Computed values

When Cl at an interstitial site in NbN (P-6m2, #187) (kick-out configuration with Cl on the N site, in equilibrium with 1 bar HCl and 1 bar H₂, provided no compound precipitates) is calculated with PBEsol on rescaled r2SCAN geometries (remark: not checked against measurements; the small cell strains the interstitial, raising its energy), the log10 of the chlorine solubility (atoms per host atom) at 100 °C is -123.4, the log10 of the chlorine solubility (atoms per host atom) at 400 °C is -70.7 and the log10 of the chlorine solubility (atoms per host atom) at 800 °C is -46.1.